Calculated properties

With harmonic transition-state theory on RPBE//rev-vdW-DF2, we obtain for the reaction chd* → cyclo[CH₂CHCHCHCHCH]* + H* on Mo(110) precovered with 1.8 CH₂CHCHCH₂ per nm² (1.12 nm² cell, chd: 1,3-cyclohexadiene) (remark: the layer has a lower arrangement that the search missed; any barrier to entering the layer is left out; may be too fast, as any rise to the separated fragments isn't counted) a log10(reaction probability per collision from the gas) at 300 °C, site blocking by the layer ignored of -0.8. With harmonic transition-state theory on optB88-vdW//rev-vdW-DF2, we obtain for the reaction CH3OH* → CH2OH* + H* on Rh(111) precovered with 11.9 O per nm² (1.01 nm² cell) (remark: the same calculation in rev-vdW-DF2 missed its lab check on clean surfaces' barriers; the barrier may be too high, as the path starts above the reactants' lowest state; any barrier to entering the layer is left out) a log10(reaction probability per collision from the gas) at 300 °C, site blocking by the layer ignored of -5.7. Calculations on the surface reaction CH₃CH(CH₃)OH* → CH₃C(CH₃)OH* + H* over Ru(0001) at a Me-amd coverage of 3.1 per nm² (1.59 nm² cell, Me-amd: N,N'-dimethylacetamidinate) with harmonic transition-state theory on RPBE//rev-vdW-DF2 (remark: the barrier may be too high, as the path starts above the reactants' lowest state; may be too fast, as any rise to the separated fragments isn't counted) yield a log10(reaction probability per collision from the gas) at 300 °C, site blocking by the layer ignored of -36.6. Calculations on the surface reaction SiH₃Cl_ad → SiH₃_ad + Cl_ad on Si-terminated WSi₂(112) (tetragonal phase) in the presence of 16.9 coadsorbed F per nm² (periodic surface cell of 1.24 square nanometres) with harmonic transition-state theory on optB88-vdW//rev-vdW-DF2 (remark: the same calculation in rev-vdW-DF2 missed its lab check on clean surfaces' barriers; the layer has a lower arrangement that the search missed; the surface itself rearranges; the layer rearranges into a higher form than its reference, and a lower one may exist; may include a further rebuilding of the surface) yield a log10(reaction probability per collision from the gas) at 300 °C, site blocking by the layer ignored of -36.3. Calculations on the elementary step Ir(acac)3* → Ir(acac)2* + acac* on Ir(211) with 1.1 acac nm⁻² preadsorbed (1.82 nm² cell, acac: acetylacetonate) with harmonic transition-state theory on RPBE//rev-vdW-DF2 (remark: any barrier to entering the layer is left out; DFT didn't follow the whole path; may be too fast, as any rise to the separated fragments isn't counted) yield a log10(reaction probability per collision from the gas) at 300 °C, site blocking by the layer ignored of -28.8. With harmonic transition-state theory on rev-vdW-DF2, we obtain for the reaction Ni(iPr-dad)2* → Ni(CH3CH(CH3)NCHCHNC(CH3)CH3)(iPr-dad)* + H* on Ni/Si-terminated NiSi(111) precovered with 0.6 iPr-dad per nm² (1.54 nm² cell, iPr-dad: 1,4-diisopropyl-1,4-diazabutadiene) (remark: this method missed its lab check on clean surfaces' barriers; any barrier to entering the layer is left out; may be too fast, as any rise to the separated fragments isn't counted) a log10(reaction probability per collision from the gas) at 300 °C, site blocking by the layer ignored of -4.1. Calculations on the reaction Si2Cl6* → 2 SiCl3* on Si-terminated tetragonal MoSi2(112) precovered with 16.9 Si per nm² (periodic surface cell of 1.24 square nanometres) with harmonic transition-state theory on r2SCAN+rVV10//rev-vdW-DF2 (remark: the same calculation in rev-vdW-DF2 missed its lab check on clean surfaces' barriers; the layer has a lower arrangement that the search missed; the surface itself rearranges; counts from the reactant's rearranged layer; a lower path, on which other bonds change too, may exist; DFT didn't follow the whole path; may be too fast, as any rise to the separated fragments isn't counted) yield a log10 of the reactive sticking coefficient at 300 °C of -6.7. Calculations on the reaction Co(tmeda)Cl2* → Co(CH3N(CH2)CH2CH2N(CH3)CH3)Cl2* + H* on Si-terminated CoSi2(111) precovered with 5.4 CH3 per nm² (1.49 nm² cell, tmeda: tetramethylethylenediamine) with harmonic transition-state theory on rev-vdW-DF2 (remark: this method missed its lab check on clean surfaces' barriers; the surface itself rearranges; any barrier to entering the layer is left out; may be too fast, as any rise to the separated fragments isn't counted) yield a log10(reaction probability per collision from the gas) at 300 °C, site blocking by the layer ignored of -0.1.